Simulation summary

- Ti6CoSe2 (P-62m): r²SCAN 3d orbital population per Ti atom (occupied states) 3.0, centroid of the occupied Ti 3d PDOS (EF = 0) -1.65 eV, 3d orbital population per Co atom (occupied states) 7.8, centroid of the occupied Co 3d PDOS (EF = 0) -2.31 eV, 4p orbital population per Se atom (occupied states) 4.5, centroid of the occupied Se 4p PDOS (EF = 0) -5.91 eV
- La8RhIrPt2 (P2/m, No. 10): r²SCAN 5d orbital population per La atom (occupied states) 2.1, centroid of the occupied La 5d PDOS (EF = 0) -1.93 eV, 4f orbital population per La atom (occupied states) 0.2, centroid of the occupied La 4f PDOS (EF = 0) -2.35 eV, 4d orbital population per Rh atom (occupied states) 8.3, centroid of the occupied Rh 4d PDOS (EF = 0) -2.87 eV
- ZrCu6Ga6 (Immm, No. 71): r²SCAN 4d orbital population per Zr atom (occupied states) 3.3, centroid of the occupied Zr 4d PDOS (EF = 0) -2.23 eV, 3d orbital population per Cu atom (occupied states) 9.7, centroid of the occupied Cu 3d PDOS (EF = 0) -3.69 eV, 4s orbital population per Ga atom (occupied states) 1.2, centroid of the occupied Ga 4s PDOS (EF = 0) -6.85 eV
- La11Y5O24 (C2): r²SCAN 2p orbital population per O atom (occupied states) 4.8, normalized first moment of the occupied O 2p projected density of states about the VBM -1.31 eV
- SrCa3Si4 (Pmm2, No. 25): r²SCAN 3p orbital population per Si atom (occupied states) 3.6, centroid of the occupied Si 3p PDOS (EF = 0) -2.76 eV
- Sc2In4O9 (P-3c1, No. 165): r²SCAN 3d orbital population per Sc atom (occupied states) 1.1, normalized first moment of the occupied Sc 3d projected density of states about the VBM -2.28 eV, 5s orbital population per In atom (occupied states) 0.5, normalized first moment of the occupied In 5s projected density of states about the VBM -4.49 eV, 5p orbital population per In atom (occupied states) 0.7, normalized first moment of the occupied In 5p projected density of states about the VBM -2.76 eV
- ScCuGa (Pnma, No. 62): r²SCAN 3d orbital population per Sc atom (occupied states) 1.8, centroid of the occupied Sc 3d PDOS (EF = 0) -1.94 eV, 3d orbital population per Cu atom (occupied states) 9.6, centroid of the occupied Cu 3d PDOS (EF = 0) -3.45 eV, 4s orbital population per Ga atom (occupied states) 1.3, centroid of the occupied Ga 4s PDOS (EF = 0) -6.69 eV
- Ac4O2Se3F2 (P-3m1, No. 164): r²SCAN 4p orbital population per Se atom (occupied states) 4.5, normalized first moment of the occupied Se 4p projected density of states about the VBM -1.00 eV, 2p orbital population per F atom (occupied states) 5.3, normalized first moment of the occupied F 2p projected density of states about the VBM -5.10 eV
- C15H14ClCuN3O6 (P-1, No. 2): r2SCAN+rVV10 2p orbital population per C atom (occupied states) 2.7, normalized first moment of the occupied C 2p projected density of states about the VBM -5.04 eV, 2p orbital population per O atom (occupied states) 4.6, normalized first moment of the occupied O 2p projected density of states about the VBM -3.95 eV, 3p orbital population per Cl atom (occupied states) 5.1, normalized first moment of the occupied Cl 3p projected density of states about the VBM -3.35 eV
- YTaON2 (P-1): r²SCAN 2p orbital population per N atom (occupied states) 4.2, normalized first moment of the occupied N 2p projected density of states about the VBM -2.34 eV
- LaHfNbIr2 (I-4m2, No. 119): r²SCAN 4d orbital population per Nb atom (occupied states) 4.2, centroid of the occupied Nb 4d PDOS (EF = 0) -2.58 eV, 5d orbital population per Ir atom (occupied states) 7.9, centroid of the occupied Ir 5d PDOS (EF = 0) -3.40 eV
- Ag2Au3Zn3 (Immm, No. 71): r²SCAN 4d orbital population per Ag atom (occupied states) 9.9, centroid of the occupied Ag 4d PDOS (EF = 0) -5.04 eV, 5d orbital population per Au atom (occupied states) 9.8, centroid of the occupied Au 5d PDOS (EF = 0) -5.01 eV, 3d orbital population per Zn atom (occupied states) 10, centroid of the occupied Zn 3d PDOS (EF = 0) -7.85 eV